Computed values

| Crystal | Symmetry | Theory | Result |
|---|---|---|---|
| half-Heusler niobium iron antimonide | - | r2SCAN meta-GGA | ε_inf 22.04; frequency of the lowest-lying optic mode at the zone centre 209 cm⁻¹; highest Γ-point phonon frequency including LO–TO splitting 358 cm⁻¹ |
| Lu3GaO6 | Cmc2_1 | DFT-LDA | ε_inf 4.34; frequency of the lowest-lying optic mode at the zone centre 75 cm⁻¹; highest Γ-point phonon frequency including LO–TO splitting 698 cm⁻¹ |
| alpha-sodium aluminate | R-3m | r2SCAN meta-GGA | ε_inf 2.78; frequency of the lowest-lying optic mode at the zone centre 208 cm⁻¹; highest Γ-point phonon frequency including LO–TO splitting 824 cm⁻¹ |
| α-cesium lead iodide | - | r2SCAN meta-GGA | ε_inf 5.39 |
| B8Se12S3I6 | P2_1/m | r2SCAN meta-GGA | ε_inf 5.08 |
| Li2MgGeO4 (lithium magnesium germanate) | Pc | r2SCAN meta-GGA | ε_inf 2.79; frequency of the lowest-lying optic mode at the zone centre 139 cm⁻¹; highest Γ-point phonon frequency including LO–TO splitting 837 cm⁻¹ |
| PNH2Br3 | P-1 | r2SCAN meta-GGA | ε_inf 4.04 |
| Sr2CaF6 | Immm | r2SCAN meta-GGA | ε_inf 2.17; frequency of the lowest-lying optic mode at the zone centre 117 cm⁻¹; highest Γ-point phonon frequency including LO–TO splitting 421 cm⁻¹ |
| TlLaHf2S6 | Pmc2_1 | r2SCAN meta-GGA | ε_inf 8.63 |
| CsLi3(N3)4 | C2 | r2SCAN meta-GGA | ε_inf 2.50; frequency of the lowest-lying optic mode at the zone centre 19 cm⁻¹; highest Γ-point phonon frequency including LO–TO splitting 2254 cm⁻¹ |
| CsLuS2 | P63/mmc | r2SCAN meta-GGA | ε_inf 4.71; frequency of the lowest-lying optic mode at the zone centre 35 cm⁻¹; highest Γ-point phonon frequency including LO–TO splitting 291 cm⁻¹ |
| CuC4N3 | C2/c | r2SCAN meta-GGA | ε_inf 3.83 |